α-WC, under +3.6% shear between [1-100] and [11-20] / rev-vdW-DF2 / density of states within about 0.2 eV of the Fermi level: 0.137 states/eV per atom / energy relative to the unstrained cell: 9.991 meV/atom / shear stress: 8.739 GPa